Computed values

dissociation of adsorbed HCl into Cl* and H* on Ru(0001) at a Cl precoverage of 6.9 nm⁻² (A = 1.02 nm²) was studied in harmonic transition-state theory on r²SCAN+rVV10//rev-vdW-DF2 (remark: the same calculation in rev-vdW-DF2 missed its lab check on clean surfaces' barriers; any barrier to entering the layer is left out; the saddle is mainly another motion than the bond's breaking), where its log₁₀ of the reaction probability per gas-surface collision at 300 °C, without blocking by the layer equals -1.2. Within optB88-vdW on rev-vdW-DF2 geometries, an ordered monolayer of the phosphonic acid C11H23O3P (R-PO(OH)2 → RPO3H* + ½ H2, R = undec-10-enyl) on clean (110) facet of NiAl (remark: not checked against measurements; a small difference, which magnifies errors) is found to have a grafting energy per additional molecule between grafting densities of 3.46 and 4.33 nm⁻² (negative = favourable) of -4.3 eV. B on Si's site next to C on Si's site in beta-Si3N4 (P63/m) (net spin 1 μB at charge 0 and 0 μB at charge -1, in a metastable form at charge -1) was studied in DD-r²SCAN (remark: the pair isn't bound at some charges; from an extrapolated curve; such barriers missed their lab check, and real ones can be far lower), where its classical barrier for hole capture at charge state -1 (configuration-coordinate diagram) equals 0.59 eV. Within r2SCAN meta-GGA, an O atom (bonded to 3 Ga; 3.46 Å from the defect) at interstitial H (charge +1; as a hydroxyl; nearest metals Ga at 2.3 Å, In at 2.7 Å, Ga at 3.1 Å, In at 3.3 Å and Ga at 3.3 Å) in amorphous indium-gallium oxide (1:2 In:Ga) (remark: not checked against measurements; a learned potential made the glass; without the cell's charged background, about 0.2 eV higher per unit of positive charge; with the core hole its sign may differ) is found to have an initial-state chemical shift of the O 1s binding energy from its mean in the defect-free film of -0.06 eV and a ΔE_B(O 1s, initial state) with respect to the same site in the defect-free cell of 0.08 eV. the isolated Co(CO)₂(NO)(thf) complex splitting into Co(CO)₂(NO) and THF (thf: tetrahydrofuran) was studied in r²SCAN-D4//ωB97X-D3(BJ) (remark: not checked against measurements), where its D_0 equals 0.86 eV. Si-site vanadium next to the C self-interstitial in 4H-SiC (#186) (4H polytype, charge +2, spin 1/2, on the quasi-cubic site of Si, about Cs symmetry, nucleus: C with 2 C at 1.44 to 1.46 Å and 1 V at 1.78 Å, part of the defect, 1.78 Å from the atom with the most spin) was studied in r²SCAN on HSE06 geometries (remark: in a test radical the isotropic part was over 25% off the all-electron value), where its isotropic ¹³C hyperfine coupling constant equals 51.7 MHz and its ¹³C anisotropic hyperfine parameter b (A∥ = a + 2b) equals 25.9 MHz. the reaction AlI3* + CuI* → AlI4* + Cu* on Al/Cu-terminated η2-CuAl(001) (axes b < c < a) was studied in rev-vdW-DF2 (remark: this method missed its lab check; only an estimate, as no saddle converged; further bonds break past the saddle), where its reaction barrier referenced to the separately adsorbed reactants equals 1.02 eV. C₂H₆* → C₂H₅* + H* on Rh(100) was studied in rev-vdW-DF2 (remark: not checked against measurements), where its reaction energy for separately adsorbed reactants and products equals -0.09 eV. Within RPBE on r²SCAN geometries, Ge on N's site in TaN (P-6m2) (remark: not checked against measurements; may not be converged with the cell's size) is found to have a defect formation energy of dissolved Ge, chemical potentials set by bulk Ge and N₂ of 6.15 eV. A Mg vacancy in B1 MgO (net spin moment: 2 μB for charge 0, 1 μB for charge -1) was studied in r2SCAN meta-GGA (remark: less sure for a partly filled level; this method missed its lab check), where its charge-state transition level (0/1-) referenced to the VBM equals 0.29 eV and its charge-state transition level (0/1-) under the CBM equals 5.40 eV. the gas-phase ligand exchange Hf(N(CH3)2)3Cp + Si2H6 → HfH(N(CH3)2)2Cp + CH3N(CH3)SiH2SiH3 was studied in PBE0-D3(BJ)//ωB97X-D3(BJ) (remark: not checked against measurements; the saddle lies below the separated products), where its activation enthalpy at 298 K relative to the separated reactants on the singlet surface equals 24.8 kJ mol⁻¹. Al-site Y next to Al-site Zn in sapphire (Al₂O₃) (charge +2, spin 3/2, about C1 symmetry, nucleus: Al with 6 O at 1.83 to 2.00 Å, 1.91 Å from the atom with the most spin) was studied in HSE06 hybrid DFT (remark: the ground state is unsure; the isotropic part lacks core polarization), where its a_iso(²⁷Al) equals -8.34 MHz and its ²⁷Al anisotropic hyperfine constant b (A∥ = a + 2b) equals 0.38 MHz. Within HSE06 hybrid DFT, an O vacancy with 2 N in place of 2 O beside it near the interface of monoclinic HfO2(001) on amorphous SiO2 (located in the monoclinic-phase HfO₂, 0.7 Å off interface #1) (remark: one site in one model; involves a charge at which two N have bonded as N2 or its anion; the defect moves or rebonds away from this site; this method missed its lab check) is found to have a 14N isotropic hyperfine interaction at the main spin-bearing atom, charge state +5 of 47.3 MHz. Within HISS, interstitial H in amorphous In-Mg-O with an In/Mg atomic ratio of 5/1 (remark: a learned potential made the glass; not checked against measurements; leaves out levels buried in the valence band; some of its traps are shallow in r2SCAN, and may ionise in a larger cell) is found to have a standard deviation of the occupied single-particle (Kohn-Sham) defect level across sites, hydroxyl beside two trapped electrons, q = -1 of 0.49 eV. V_O in a-In-Ga-Zn-O (In:Ga:Zn = 10:1:1) was studied in HISS + transition-state theory with r²SCAN prefactors (remark: a learned potential made the glass; not checked against measurements), where its inter-sample standard deviation of the diffusivity activation energy, charge state +2, between 100 and 400 °C equals 0.16 eV. Within r2SCAN meta-GGA, CuBe (#221) (shear plane (112), shear direction [-1-11], remaining stresses zero) (remark: the structure may change to another form before the highest stress) is found to have a separation of the neighboring copper atoms pulled apart most when sheared to 31.5% strain of 3.232 Å and a separation of the neighboring copper atoms pulled apart most when sheared to 35% strain of 3.284 Å. ZnTe (F-43m) with N on 1.56% of the Te sites (2.8×10²⁰ cm⁻³) (periodic array of neutral dopants, at the undoped r2SCAN+rVV10 lattice, no spin-orbit coupling) was studied in TASK on r²SCAN geometries (remark: the same calculation in HSE06 missed its lab check), where its calculated ΔE_g (undoped host, same hole density, jellium background) equals 0.000 eV, its increase in the optical gap ΔE_g,opt (undoped host, equal hole density in jellium) equals 0.199 eV, its hole effective mass from the plasma frequency (undoped host in jellium, same p) equals 0.508 mₑ and its unscreened plasma energy of the undoped host at the same hole concentration with a jellium background equals 0.869 eV. the gas-phase protolysis Pt(CH3)2(CO)2 + CH3OH → Pt(CH3O)(CH3)(CO)2 + CH4 was studied in transition-state theory with Eckart tunneling on PW6B95-D3(BJ)//ωB97X-D3(BJ) (remark: the same calculation in ωB97M-V missed its lab check on rates), where its base-10 logarithm of the limiting high-pressure rate constant k_∞ in cm³ molecule⁻¹ s⁻¹ at 100 °C equals -37.5, its base-10 logarithm of the limiting high-pressure rate constant k_∞ in cm³ molecule⁻¹ s⁻¹ at 200 °C equals -32.8, its base-10 logarithm of the limiting high-pressure rate constant k_∞ in cm³ molecule⁻¹ s⁻¹ at 300 °C equals -29.6 and its base-10 logarithm of the limiting high-pressure rate constant k_∞ in cm³ molecule⁻¹ s⁻¹ at 400 °C equals -27.3. amorphous HfSiO₄ with one added Mn atom (q = +1, midgap Fermi level, mean over the most stable site in each supercell) was studied in r²SCAN+rVV10 on r²SCAN geometries (remark: not checked against measurements; a learned potential made the glass; charge or spin leaves the guest in some cells), where its solution energy relative to bulk Mn equals 0.14 eV and its E_sol (ref. free Mn atom) equals -3.31 eV. Within HSE06 on r²SCAN geometries, hexagonal ZnO (P63mc) with As substituting for 6.25% of the Zn atoms (2.6×10²¹ cm⁻³) (periodic array of neutral dopants, undoped r2SCAN lattice, site symmetry m, no SOC) (remark: not checked against measurements) is found to have an unfolded-band spectral weight at k_F of 63 %, a site-projected band weight on As (Fermi surface) of 7.0 % and a pre-doping band weight on the replaced atom at E_F of 2.7 %. The mean spectrum of 8 random O atoms in a-InGaZnO₄ obtained at a quenching rate of 3 K ps⁻¹ (sample 8, generated by quenching, no defect introduced, smeared by 1 eV, energy axis anchored to the peak position measured for ZnO) was studied in LAK with a full core hole on r²SCAN geometries (remark: not checked against measurements; a learned potential made the glass), where its O K-edge XAS cross section at the maximum of the sole peak equals 0.94 Mb. Within HISS, O-site N in alpha-quartz GeO₂ (net spin moment: 1 μB for charge 0, 0 μB for charge -1) is found to have an offset ΔQ of the potential energy curve minima for charge states 0 and -1 of 2.63 amu^½ Å and a largest atomic displacement between the 0 and -1 charge states of 0.17 Å. The etch step *SbH2 + *SbH → *Sb + SbH3(g) (SbH3 forming from SbH2 and a neighbouring SbH; once the site has reacted with 3 HCl) on bare GaSb(110) (1.58 nm² cell) was studied in HSE06-D3(BJ)//r²SCAN+rVV10 (remark: not checked against measurements; other bonds change too; the initial surface may have a lower form; the path doesn't form the gaseous product), where its E_a,rev (from adsorbed products) equals 0.41 eV. complex of one oxygen vacancy and 2 hydrogen atoms near the a-La₂O₃/a-HfO₂ interface (0.5 Å from interface 1 on the amorphous HfO₂ side) was studied in r2SCAN meta-GGA (remark: one site in one model; shallow levels aren't counted; the passivant doesn't stay bonded at the defect; includes a wider rearrangement of the stack; its depth differs with its charge), where its energetically favored charge state with the Fermi level at the top of the valence band of amorphous La₂O₃ equals 4 e and its defect charge state with the Fermi level at the conduction band edge of amorphous La₂O₃ equals -2 e.